## AgZn2InS4 (110) surface in I-4, #82
DFT-r2SCAN results
E_surf: 0.8 J/m2

## Rh2Pd13 in P-1, #2
DFT-r2SCAN results
enthalpy of formation: 0.0 eV per atom

## ThFe5Al7 (101) surface in Imm2, #44
DFT-r2SCAN results
E_surf: 1.8 J/m2

## ZrAl4C4 in P-3m1, #164, S interstitial (S(i))
DFT-r2SCAN results
binding energy (BE) of one additional S atom: -2.75 eV
volume change on inserting one S atom: 23.3 Å^3
difference in total cell magnetic moment (with minus without one interstitial S atom): 0.00 μ_B